r²SCAN+rVV10 predicts that B3 MgSe has a shortest Mg–Se bond length of 2.57 angstrom. DFT (r2SCAN) predicts that SiO₂ (Cmc2₁, No. 36) has a shortest Si–O bond length of 1.60 angstrom.